DFT results

Q: What does DFT (PBEsol) give for PbTaNO2 (space group P4/mmm) (using the BaTaNO2 cell parameters)?
A: The Debye temperature ΘD from the average sound velocity is 434.6 K.

Q: What does DFT (r2SCAN) give for W2GaC (space group R3m) (using the Nb2GaC cell parameters)?
A: The C13 is 89.69 GPa, the C33 is 235.3 GPa, the C44 is 65.13 GPa, the Poisson's ratio νH in the Hill approximation is 0.273, the vL (polycrystal) is 4.150 km s⁻¹ and the transverse sound velocity vt of the polycrystalline aggregate is 2.318 km s⁻¹.

Task: estimate the DFT (r2SCAN) result for TaVIr10 (space group Imm2) (+3.6% equibiaxial strain in (001)).
Answer: density of states N(E) averaged over approximately EF ± 0.4 eV 0.896 states/eV per atom, ΔE vs. the undeformed cell 67.24 meV/atom and average in-plane stress (tensile positive) 19.24 GPa

Task: estimate the PET-OMat-S+D3(BJ) (machine-learned potential) result for SnBiSe3 (space group R-3) (-0.8% equibiaxial strain in (0001)).
Answer: ΔE vs. the undeformed cell 0.914 meV/atom and average in-plane stress (tensile positive) -0.625 GPa

Q: What does MACE-MPA-0 (machine-learned potential) give for La2YO2 (space group I4/mmm)?
A: The min. optical phonon freq. at Γ (imag. as negative) is 40.29 1/cm.

Task: estimate the DFT (r2SCAN) result for MgVSe2 (space group C2/m).
Answer: hole effective mass (harmonic mean over directions) 1.335 mₑ, polycrystalline shear modulus in the Voigt-Reuss-Hill approximation 47.25 GPa, Young's modulus (Voigt–Reuss–Hill average) 116.9 GPa, maximum phonon frequency at Γ (simulation cell) 268.0 1/cm, max. atomic spin moment ms 2.599 Bohr magnetons and Poisson's ratio νH in the Hill approximation 0.237

Task: estimate the PBEsol+SOC result for TaVO4 (space group Pmc21).
Answer: magnetic moment 0.33 μB per atom

Task: estimate the HSE06+D3 result for C4H9NO4Se (space group Pc) (at a pressure of 3 GPa).
Answer: theoretical smallest valence-to-conduction band gap at the same k-point 5.096 eV

Task: estimate the hybrid DFT (HSE06) result for MgCo2B2 (space group I4/mmm).
Answer: density of states N(E) averaged over approximately EF ± 0.2 eV 0.120 states/eV per atom, polycrystalline shear modulus in the Voigt-Reuss-Hill approximation 116.5 GPa, Young's modulus (Voigt–Reuss–Hill average) 288.6 GPa, C11 323.4 GPa, C12 127.9 GPa and C13 119.4 GPa

Q: What does DFT (r2SCAN) give for Bi3InS6 (space group Cmc21)?
A: The mean atomic volume is 25.6 Å³/atom.

Task: estimate the AM05 result for Fe2NiZnC (space group P4/mmm) (120° spin-spiral state).
Answer: density of states N(E) averaged over approximately EF ± 0.4 eV 0.871 states/eV per atom, max. atomic spin moment ms 1.419 Bohr magnetons and total energy with respect to the ferromagnetically initialised state 21.79 meV per Fe atom

Task: estimate the DFT (r2SCAN) result for BaCdS2O8 (space group R-3).
Answer: formation energy -2.03 eV atom⁻¹